{"formula": "Ti5Os2", "sg": "R-3m", "xc": "r2SCAN meta-GGA", "real relative permittivity (n² − k²) at 633 nm": 20, "imaginary part of the dielectric function at 633 nm": 21}
{"formula": "IrTiYO₆", "sg": "#15", "xc": "HSE06 hybrid DFT", "maximum absolute local magnetic moment on Ir (atomic-sphere integration) [Bohr magnetons]": 0.88, "maximum absolute local magnetic moment on O (atomic-sphere integration) [Bohr magnetons]": 0.20}
{"formula": "AuY₆S₅", "sg": "#12", "xc": "r2SCAN meta-GGA", "elastic tensor component C46 [GPa]": 21.9}
{"formula": "Sr3LaPt8", "sg": "R3m", "xc": "r2SCAN meta-GGA", "La 5d electron count per atom (filled states)": 2.3, "occupied La 5d band center relative to the Fermi level [eV]": -3.30, "La 4f electron count per atom (filled states)": 0.2, "occupied La 4f band center relative to the Fermi level [eV]": -2.58, "Pt 5d electron count per atom (filled states)": 9.1, "occupied Pt 5d band center relative to the Fermi level [eV]": -3.27}
{"formula": "EuSr₂Na₃Sb₂As", "sg": "#38", "xc": "r2SCAN+rVV10 shifted to the HSE06 gap", "index of refraction for a-polarized light (589 nm)": 2.74, "b-axis refractive index at 589 nm": 3.04, "refractive index for 589 nm light polarised parallel to the c-axis": 3.03}
{"formula": "Ag2BiAsSe4", "sg": "Imma", "xc": "HSE06 hybrid DFT", "calculated VBM–CBM gap [eV]": 0.28}
{"formula": "AuCu₂Pt₃", "sg": "#70", "xc": "r2SCAN meta-GGA", "real relative permittivity (n² − k²) at 633 nm": -13, "imaginary part of the dielectric function at 633 nm": 22}
{"formula": "GaV₂", "sg": "#62", "xc": "r2SCAN meta-GGA", "nearest-neighbour bond length d(V–Ga) [Å]": 2.50, "distance between nearest vanadium atoms [Å]": 2.62}
{"formula": "FePO₄", "sg": "#82", "xc": "r2SCAN+U", "formation energy per atom [eV per atom]": -2.17, "expt.": "FePO4 (phase not stated): formation enthalpy -299.6 kcal/mol, or -2.165 eV/atom (298 K)"}
{"formula": "GaNiFeTi", "sg": "#216", "xc": "r2SCAN meta-GGA", "formation energy per atom [eV per atom]": -0.41}
{"formula": "ordered PtIn₀.₅Ga₀.₅", "sg": "#11", "xc": "r2SCAN meta-GGA", "intensity reflection coefficient at 450 nm [%]": 51, "intensity reflection coefficient at 550 nm [%]": 52, "intensity reflection coefficient at 633 nm [%]": 54, "intensity reflection coefficient at 650 nm [%]": 54}
{"formula": "Cs₄Cl₃F", "sg": "#65", "xc": "HSE06 hybrid DFT", "calculated minimum direct band gap [eV]": 6.14, "bandgap calculated with spin–orbit coupling (SOC) [eV]": 6.12}
{"formula": "Pt₈Sr₃Ge", "sg": "#160", "xc": "r2SCAN meta-GGA", "ρλ along the worst axis [×10⁻¹⁶ Ω m²]": 18.8}
{"formula": "Cd₂CaP₂", "sg": "#164", "xc": "r2SCAN meta-GGA", "modulus of elasticity in shear [GPa]": 38.0, "Young's modulus [GPa]": 94.7, "Poisson's ratio": 0.25, "mass per unit volume [g/cm^3]": 4.84, "K [GPa]": 61.7, "Ranganathan–Ostoja-Starzewski anisotropy index": 0.08, "expt.": "density 4.87 g/cm³ (CaAl2Si2 type, X-ray density, X-ray diffraction)"}
{"formula": "GaNa₆F₁₂", "sg": "#148", "xc": "r2SCAN meta-GGA", "formation energy per atom [eV per atom]": -2.50}
{"formula": "cubic Ca₂Ge", "xc": "HSE06 hybrid DFT", "calculated minimum direct band gap [eV]": 1.08, "bandgap calculated with spin–orbit coupling (SOC) [eV]": 1.01}
{"formula": "Y2PdTe", "sg": "Cmcm", "xc": "r2SCAN+rVV10", "unscreened free-carrier plasma energy ħω_p [eV]": 2.76, "smallest principal value of unscreened ħω_p [eV]": 1.65, "first (lowest) plasmon energy [eV]": 14.03, "solar absorptance at zero transmittance [%]": 56, "luminous transmittance of a 10 nm thick film [%]": 45, "width of the hyperbolic region [eV]": 0.00}
{"formula": "CeSrNaBr₆", "sg": "#163", "xc": "r2SCAN+U shifted to the HSE06 gap", "n⊥c (λ = 589 nm)": 1.68, "refractive index for 589 nm light polarised parallel to the c-axis": 1.67}
{"formula": "PaNCl", "sg": "#59", "xc": "r2SCAN+rVV10 shifted to the HSE06 gap", "index of refraction for a-polarized light (589 nm)": 3.23, "b-axis refractive index at 589 nm": 1.75, "refractive index for 589 nm light polarised parallel to the c-axis": 2.43}
{"formula": "Mg4PtAu", "sg": "R-3m", "xc": "r2SCAN meta-GGA", "color coordinate L*": 89, "a* value": 2, "CIELAB b*": -1, "metric chroma C*ab": 2}
{"formula": "Ti₂ZrAg₂S₆", "sg": "#162", "xc": "r2SCAN meta-GGA", "Vzz at the Ti nucleus [×10²¹ V/m²]": -0.26, "titanium electric field gradient (EFG) asymmetry parameter": 0.00, "Ti quadrupolar coupling constant CQ (absolute value) [MHz]": 1.53, "highest zero-field quadrupole resonance frequency of the Ti nuclei [MHz]": 0.327, "Vzz at the S nucleus [×10²¹ V/m²]": -3.14, "sulfur electric field gradient (EFG) asymmetry parameter": 0.26}
{"formula": "C₄H₆AgN₃O₃S", "sg": "#2", "xc": "r2SCAN+rVV10", "Ag 4d electron count per atom (filled states)": 9.9, "barycentre of the filled part of the Ag 4d band referenced to the valence band edge Ev [eV]": -1.60, "C 2p electron count per atom (filled states)": 2.7, "barycentre of the filled part of the C 2p band referenced to the valence band edge Ev [eV]": -5.14, "O 2p electron count per atom (filled states)": 4.5, "barycentre of the filled part of the O 2p band referenced to the valence band edge Ev [eV]": -3.37}
{"formula": "ZnMg₃₀SrO₃₂", "sg": "#123", "xc": "r2SCAN meta-GGA", "Zn quadrupolar coupling constant CQ (absolute value) [MHz]": 28.6, "highest zero-field quadrupole resonance frequency of the Zn nuclei [MHz]": 8.57}
{"formula": "NiSc₂As", "sg": "#38", "xc": "r2SCAN meta-GGA", "mean Sc Bader volume [Å^3]": 11.5, "mean Ni Bader volume [Å^3]": 22.2, "mean As Bader volume [Å^3]": 25.4}